We ran HSE06 on cubic AsCs2F6Rb in Fm-3m (ε_biax = +2.4% in the (110) plane, all other strains zero) and found that its average nearest-neighbor distance is 2.394 Å, its d_min(Rb–first shell) is 2.746 Å and its maximum first-shell bond length around rubidium is 2.792 Å.
When trigonal Br6CdSn2 in P-31m (in the unit cell of Pb2CdBr6) is calculated with r2SCAN+rVV10, the average nearest-neighbor distance is 2.856 Å and the average Sn-site bond length (6 nearest neighbors) is 3.004 Å.
We ran r²SCAN on monoclinic Nb10W in C2/m (in the unit cell of WMo10) and found that its average nearest-neighbor distance is 2.716 Å and its average Nb-site bond length (8 nearest neighbors) is 2.732 Å.
When monoclinic Cl2H4MnO2 in C2/m (under uniaxial strain of +3% in the [001] direction, other dimensions fixed) is calculated with r²SCAN (remark: not the ground state), the average nearest-neighbor distance is 1.384 Å, the d_min(H–first shell) is 0.976 Å and the maximum first-shell bond length around hydrogen is 0.976 Å.
We ran GGA-PBEsol on Ag2AlGaO4 in C2/m (on the lattice of Ag2CrGaO4) and found that its average nearest-neighbor distance is 2.000 Å and its average Al-site bond length (6 nearest neighbors) is 1.955 Å.
When PbB2S4 in I422 (on the lattice of PbB2Se4) is calculated with GGA-PBEsol, the average nearest-neighbor distance is 2.141 Å and the average S-site bond length (2 nearest neighbors) is 1.965 Å.
We ran r²SCAN on trigonal Hf3O2Te2Zr in P3m1 (in the unit cell of Hf3ZrC2Te2) and found that its average nearest-neighbor distance is 2.479 Å and its average O-site bond length (6 nearest neighbors) is 2.324 Å.
When Fe2Pd5 in C2/c (-2.4% uniaxial strain along [010], other dimensions held) is calculated with GGA-PBEsol, the average nearest-neighbor distance is 2.602 Å, the d_min(Pd–first shell) is 2.592 Å and the maximum first-shell bond length around palladium is 2.915 Å.
We ran r²SCAN on hexagonal Ba3Nb2O9Sr in P6_3/mmc (ε_biax = +3% in the (0001) plane, all other strains zero) and found that its average nearest-neighbor distance is 2.182 Å, its d_min(Nb–first shell) is 1.888 Å and its maximum first-shell bond length around niobium is 1.888 Å.
When hexagonal CdCo in P6/mmm (120° spin configuration) is calculated with GGA-PBEsol, the average nearest-neighbor distance is 2.585 Å.
When trigonal LuO6SbZr in P312 (in the unit cell of LaZrSbO6) is calculated with GGA-PBEsol, the average nearest-neighbor distance is 2.087 Å and the average Lu-site bond length (6 nearest neighbors) is 2.376 Å.
When LaZnGa3 in I-4m2 (+5.4% shear strain between [100] and [001]) is calculated with r²SCAN, the average nearest-neighbor distance is 2.649 Å, the d_min(La–first shell) is 3.227 Å and the maximum first-shell bond length around lanthanum is 3.599 Å.